| crystal | symmetry | system | functional | result | experiment |
|---|---|---|---|---|---|
| GdMoC3 | Pmmn | - | PBE+U | atomic volume 13 A^3/atom | - |
| anatase-type zirconium oxide | - | -1% equibiaxial strain in (110) | PBEsol | low-frequency dielectric constant 16 | unstrained ZrO2 (phase not stated): static permittivity 25 |